Within r2SCAN meta-GGA, Mo$_{3}$Rh (Fm$\bar{3}$m, no. 225) is found to have a calculated density of 10.62 g cm⁻³, an average nearest-neighbor distance ⟨d$_{NN}$⟩ of 2.707 angstrom, an a-axis length of 6.251 angstrom and an average nearest-neighbor distance at the 8-coordinate Mo site of 2.707 angstrom.

ordered Rb$_{0.75}$Na$_{0.25}$I$_{2}$ (Cm, no. 8) was studied in DFT (PBEsol), where its volume equals 47 Å³ per atom.